First-principles data

Compound & Case & Theory & Remark & Result \\
\hline
elementary step AlHF2* + * → AlHF* + F* on Ni2Al3(10-11) with Al termination & - & harmonic transition-state theory on optB88-vdW//rev-vdW-DF2 & the same calculation in rev-vdW-DF2 missed its lab check on barriers & log10 k_fwd (s⁻¹) at 200 °C 7.5; log10 k_fwd (s⁻¹) at 300 °C 8.5; log10 k_fwd (s⁻¹) at 400 °C 9.2; log10 of the reverse reaction rate per site in s⁻¹ at unit coverages and 300 °C 10.3; log₁₀ of the surface reaction probability per collision from the gas phase at 300 °C 0.0 \\
CHCHCHCCH(a) → CHCCH(a) + C2H2(a), CoSi2(110), Co/Si termination & - & harmonic transition-state theory on optB88-vdW//rev-vdW-DF2 & the same calculation in rev-vdW-DF2 missed its lab check on barriers & log10 k_fwd (s⁻¹) at 200 °C -4.9; log10 k_fwd (s⁻¹) at 300 °C -1.8; log10 k_fwd (s⁻¹) at 400 °C 0.4; log10 of the reverse reaction rate per site in s⁻¹ at unit coverages and 300 °C 4.1 \\
polar orthorhombic (Pca21) ZrO2 & clamped to the polar phase's (101) plane at 0% biaxial strain, in its own lowest orientation & r2SCAN+rVV10 & - & Zr effective coordination number 6.8; mean bond length around Zr 2.147 angstrom; O effective coordination number 3.4; mean bond length around O 2.145 angstrom \\
SiH2OC(CH3)(CHC(CH3)(O))(ads) on Ir(100) & - & rev-vdW-DF2 & - & longest silicon-hydrogen bond length in the adsorbate 1.50 angstrom \\
gas-phase ligand exchange Ir(Me-amd)(CO)2 + AlH3 → IrH(CO)2 + AlH2(Me-amd) & Me-amd: N,N'-dimethylacetamidinate & transition-state theory with Eckart tunneling on ωB97M-V//ωB97X-D3(BJ) & not checked against measurements; in ωB97M-V at 300 °C it's limited by collisions, so only an upper bound; one step's saddle wasn't found in DFT; part of the path wasn't followed, so the barrier may be higher; overstated, as the saddle lies below the reactants; the pair may be trapped as a complex & log₁₀ of the rate coefficient in cm³ molecule⁻¹ s⁻¹ at 100 °C in the high-pressure limit -9.4; log₁₀ of the rate coefficient in cm³ molecule⁻¹ s⁻¹ at 200 °C in the high-pressure limit -9.3; log₁₀ of the rate coefficient in cm³ molecule⁻¹ s⁻¹ at 300 °C in the high-pressure limit -9.3; log₁₀ of the rate coefficient in cm³ molecule⁻¹ s⁻¹ at 400 °C in the high-pressure limit -9.2 \\
layered hexagonal (held flat) Zn0.67Mg0.33O with S on 2.08% of the anion sites & stress-free, one quasi-random Zn32Mg16O47S cell & DFT (r2SCAN) & not checked against measurements & a-axis lattice constant 3.455 angstrom; c-axis lattice parameter 4.395 angstrom \\
hexagonal lanthana & Y_La–Ge_La center, charge 0, spin 1/2, about Cs symmetry, nucleus: O with 1 Ge at 1.92 Å, 2 La at 2.47 Å and 1 Y at 2.51 Å, 1.92 Å from the atom with the most spin & PBEsol on HSE06 geometries & this charge is never the stable one & Fermi contact hyperfine coupling a_iso of ¹⁷O -89.5 MHz; axial component of the ¹⁷O hyperfine tensor, (A∥ − A_iso)/2 -18.9 MHz; ¹⁷O quadrupole coupling constant -4.43 MHz; local spin population from Voronoi analysis 0.136 electrons \\
stepped Au(100) surface with a single Cu adatom at a close-packed step & - & RPBE & - & step-foot site energy referenced to the terrace -0.100 eV \\